According to r2SCAN+rVV10, triclinic Ga1 N1 O6 Zn2 (No. 2) has a formation energy of -1.27 eV per atom.
At the HSEsol level, monoclinic F24 Hg6 In1 Na1 O4 Si4 (No. 5) shows a formation energy of -2.38 eV per atom.
According to r²SCAN, hexagonal Al4 C4 Cr1 (No. 194) has a formation energy of -0.05 eV per atom.
At the r²SCAN level, triclinic Ca2 Ge1 P4 Pt1 (No. 1) shows a formation energy of -0.88 eV per atom.
At the r²SCAN level, tetragonal Ca1 O1 Zr1 (No. 129) shows a formation energy of -2.10 eV per atom.
At the r2SCAN+rVV10 level, orthorhombic Au1 Se3 V1 (No. 63) shows a formation energy of -0.40 eV per atom.
According to r2SCAN+U, triclinic Hf2 O5 Ti1 (No. 1) has a formation energy of -3.53 eV per atom.
At the HSE level, orthorhombic Cr1 Mn3 Na1 Se5 (No. 40) shows a formation energy of -1.00 eV per atom.
At the r²SCAN level, MnAlSi (P4/nmm) shows a formation energy of -0.32 eV per atom.
At the r²SCAN level, tetragonal Ca1 Cd4 O5 (No. 87) shows a formation energy of -1.66 eV per atom.
According to r²SCAN, monoclinic Ba2 O3 Sn1 (No. 14) has a formation energy of -2.45 eV per atom.
At the GGA-PBEsol level, gamma′-Ni4N shows a formation energy of 0.04 eV per atom.
According to r²SCAN, half-Heusler TiNiGe (F-43m) has a formation energy of -0.75 eV per atom.
At the r²SCAN level, triclinic Ca1 O6 Pd2 Se1 (No. 2) shows a formation energy of -1.27 eV per atom.
According to r²SCAN, Zr3O2 (P3121) has a formation energy of -2.33 eV per atom.
At the r2SCAN+rVV10 level, LaBiZnO4 (P4/nmm) shows a formation energy of -2.16 eV per atom.
At the r²SCAN level, rhombohedral Hf1 Pt6 Sc1 (No. 166) shows a formation energy of -1.12 eV per atom.
According to r2SCAN+U, tetragonal Cr1 Fe1 Li2 O4 (No. 119) has a formation energy of -2.16 eV per atom.
According to r2SCAN+rVV10, monoclinic Bi2 O4 Zn1 (No. 9) has a formation energy of -1.36 eV per atom.
According to r²SCAN, triclinic O4 Ru1 Zr1 (No. 2) has a formation energy of -2.40 eV per atom.
According to r²SCAN, cubic Al4 Ge3 Ni3 (No. 229) has a formation energy of -0.18 eV per atom.
According to r²SCAN, orthorhombic B3 Re1 Zr2 (No. 63) has a formation energy of -0.80 eV per atom.
At the r2SCAN+U level, tetragonal Ac1 Fe1 O6 Re1 Sr1 (No. 123) shows a formation energy of -2.61 eV per atom.
At the r2SCAN+U level, RuVO4 (I41md) shows a formation energy of -1.86 eV per atom.
At the r2SCAN+U level, cubic Al1 Fe3 O6 (No. 206) shows a formation energy of -2.08 eV per atom.
According to r²SCAN, NaLiHgO2 (Cccm) has a formation energy of -1.30 eV per atom.
According to r²SCAN, monoclinic Li2 N6 Ti3 V1 (No. 6) has a formation energy of -1.47 eV per atom.
According to r2SCAN+rVV10, monoclinic Cu2 O4 Sn1 Zn1 (No. 4) has a formation energy of -1.28 eV per atom.
At the r2SCAN+rVV10 level, ScTi3Sb4 (R-3m) shows a formation energy of -0.68 eV per atom.
According to r2SCAN+rVV10, trigonal Ag3 Co3 Sb4 (No. 143) has a formation energy of 0.03 eV per atom.
At the r²SCAN level, triclinic Ba2 Mn2 O5 (No. 1) shows a formation energy of -2.55 eV per atom.
According to r²SCAN, Fe2Ni4H (Cmmm) has a formation energy of -0.06 eV per atom.